Simulation summary

## Ca2AuO2Br (R-3m)
LDA results
remark: doubtful: it includes the strain energy of another functional's geometry
heat of formation: -2.34 eV per atom

## TiCoPtAl (I-4m2, No. 119), substitutional Nb impurity at the Ti site, 1/8 substitution
LDA results
remark: doubtful: it includes the strain energy of another functional's geometry
substitutional energy: 1.30 eV